DFT results

HSE06 gives SrCa5V4O14 (Amm2) a calculated band gap of 0.0 eV.